Compound  System  Method  Remark  Result
an intermediate of the gas-phase reaction Hf(N(CH3)2)4 + cyclo[NHSiH2NHSiH2] → Hf(NHSiH2NHSiH2N(CH3)2)(N(CH3)2)3  singlet, with both the old and the new bonds; second reactant: a molecular model of a silazane ring of two Si; surface modeled: silicon nitride  ωB97X-D3(BJ)  a structure keeps a stray imaginary mode  entropy change from the isolated reactants at 298 K and 1 bar -222.0 J/(mol K)
pre-reactive complex of MoO2Br2 and N2H4 in their gas-phase addition to form MoO(NH2NH)(OH)Br2  singlet  ωB97X-D3(BJ)  -  entropy change from the isolated reactants at 298 K and 1 bar -166.7 J/(mol K); sum of Hirshfeld atomic charges Σq over the fragment from reactant 1 -0.28 e
reactant complex for gas-phase abstraction from Al(CH3)2Cl by SiCl3 to give Al(CH3)2 and SiCl4  doublet  ωB97X-D3(BJ)  -  entropy change from the isolated reactants at 298 K and 1 bar -162.3 J/(mol K); length of the additional Al-Cl bond between the two reactants 2.52 Å; Al–Cl Mayer BO (additional inter-reactant bond) 0.35; sum of Hirshfeld atomic charges Σq over the fragment from reactant 1 -0.13 e; net spin population (α − β) on the first reactant moiety 0.10
reactant complex of the gas-phase reaction CoCp(CO) + SiH3NHSiH3 → CoH(N(SiH3)2)Cp(CO)  triplet; second reactant: a molecular model of an imide bridge; surface modeled: silicon nitride  ωB97X-D3(BJ)  -  entropy change from the isolated reactants at 298 K and 1 bar -173.7 J/(mol K); length of the additional Co-Si bond between the two reactants 2.60 Å; Co–Si Mayer BO (additional inter-reactant bond) 0.23; length of the additional Co-H bond between the two reactants 1.95 Å; Co–H Mayer BO (additional inter-reactant bond) 0.17; sum of Hirshfeld atomic charges Σq over the fragment from reactant 1 -0.13 e
post-reaction complex of the silylation HfF4 + SiH2Cl2 → Hf(SiHCl2)F3 + HF in the gas phase  singlet  ωB97X-D3(BJ)  -  entropy change from the isolated reactants at 298 K and 1 bar -135.8 J/(mol K); sum of Hirshfeld atomic charges Σq over the fragment from reactant 1 -0.08 e
reactant adduct in the vapor-phase protolysis step PtCl2(CO)2 + N2H4 → Pt(NH2NH)Cl(CO)2 + HCl  singlet  ωB97X-D3(BJ)  -  entropy change from the isolated reactants at 298 K and 1 bar -136.2 J/(mol K); sum of Hirshfeld atomic charges Σq over the fragment from reactant 1 -0.01 e
intermediate in the gas-phase exchange of ligands between In(CH3)3 and Al(C2H5)3 to give In(C2H5)(CH3)2 and Al(C2H5)2(CH3)  singlet, with both the old and the new bonds  ωB97X-D3(BJ)  -  entropy change from the isolated reactants at 298 K and 1 bar -205.2 J/(mol K); length of the additional In-Al bond between the two reactants 2.70 Å; In–Al Mayer BO (additional inter-reactant bond) 0.14; sum of Hirshfeld atomic charges Σq over the fragment from reactant 1 0.09 e
the product complex of the gas-phase reaction Ru(EtCp)2 + Si(NH2)4 → Ru(NHSi(NH2)3)(EtCp) + EtCpH  singlet; second reactant: a molecular model of an amino group; surface modeled: silicon nitride; EtCpH: 1-ethylcyclopentadiene  ωB97X-D3(BJ)  -  entropy change from the isolated reactants at 298 K and 1 bar -182.3 J/(mol K); length of the additional Ru-N bond between the two reactants 2.16 Å; Ru–N Mayer BO (additional inter-reactant bond) 0.47; sum of Hirshfeld atomic charges Σq over the fragment from reactant 1 0.16 e
reactant complex of the gas-phase ligand exchange Al(CH3CH(CH3)O)(CH3)2 + SiH2Cl2 → Al(CH3)2Cl + SiH2ClOCH(CH3)2  singlet  ωB97X-D3(BJ)  -  entropy change from the isolated reactants at 298 K and 1 bar -209.1 J/(mol K); length of the additional Al-Si bond between the two reactants 2.74 Å; Al–Si Mayer BO (additional inter-reactant bond) 0.17; length of the additional Al-H bond between the two reactants 1.68 Å; Al–H Mayer BO (additional inter-reactant bond) 0.50; sum of Hirshfeld atomic charges Σq over the fragment from reactant 1 0.12 e
reactant complex for gas-phase abstraction from MoOF4 by SiH3 to give MoOF3 and SiH3F  doublet  ωB97X-D3(BJ)  -  entropy change from the isolated reactants at 298 K and 1 bar -112.9 J/(mol K); length of the additional Mo-Si bond between the two reactants 3.16 Å; Mo–Si Mayer BO (additional inter-reactant bond) 0.29; sum of Hirshfeld atomic charges Σq over the fragment from reactant 1 -0.11 e; net spin population (α − β) on the first reactant moiety 0.24
initial complex formed between CuI and SiH2Cl2 in the gas phase before the oxidative-addition step that yields Cu(SiH2Cl)ClI  singlet  ωB97X-D3(BJ)  -  entropy change from the isolated reactants at 298 K and 1 bar -135.7 J/(mol K); sum of Hirshfeld atomic charges Σq over the fragment from reactant 1 -0.15 e
reactant-complex minimum on the gas-phase potential energy surface for HfCl4 + Si(NH2)(OSiH3)3 → Hf(NHSi(OSiH3)3)Cl3 + HCl  singlet; second reactant: a molecular model of an amino group on oxide; surface modeled: silicon oxynitride  ωB97X-D3(BJ)  -  entropy change from the isolated reactants at 298 K and 1 bar -230.3 J/(mol K); length of the additional Hf-O bond between the two reactants 2.33 Å; Hf–O Mayer BO (additional inter-reactant bond) 0.28; sum of Hirshfeld atomic charges Σq over the fragment from reactant 1 -0.28 e
reactant complex of the gas-phase abstraction Pt(CH3)2(cod) + OH → Pt(cyclo[CH2CH2CHCHCH2CHCHCH])(CH3)2 + H2O  doublet; cod: 1,5-cyclooctadiene  ωB97X-D3(BJ)  -  entropy change from the isolated reactants at 298 K and 1 bar -133.2 J/(mol K); length of the additional Pt-O bond between the two reactants 2.16 Å; Pt–O Mayer BO (additional inter-reactant bond) 0.76; sum of Hirshfeld atomic charges Σq over the fragment from reactant 1 0.29 e; net spin population (α − β) on the first reactant moiety 0.66
intermediate in the gas-phase exchange of ligands between MoOF4 and AlH(CH3)2 to give MoH(O)F3 and Al(CH3)2F  singlet, with both the old and the new bonds  ωB97X-D3(BJ) (ωB97X-V for some structures)  -  entropy change from the isolated reactants at 298 K and 1 bar -165.2 J/(mol K)
the product complex of the gas-phase ligand exchange ZrF4 + AlH3 → ZrHF3 + AlH2F  singlet  ωB97X-D3(BJ)  -  entropy change from the isolated reactants at 298 K and 1 bar -130.6 J/(mol K); length of the additional F-Al bond between the two reactants 1.83 Å; F–Al Mayer BO (additional inter-reactant bond) 0.57; sum of Hirshfeld atomic charges Σq over the fragment from reactant 1 -0.01 e
post-reaction complex of the ligand exchange Si(OCH3)4 + Al(CH3)3 → Si(CH3)(OCH3)3 + Al(CH3O)(CH3)2 in the gas phase  singlet  ωB97X-D3(BJ)  -  entropy change from the isolated reactants at 298 K and 1 bar -183.6 J/(mol K); length of the additional O-Al bond between the two reactants 1.93 Å; O–Al Mayer BO (additional inter-reactant bond) 0.48; sum of Hirshfeld atomic charges Σq over the fragment from reactant 1 0.04 e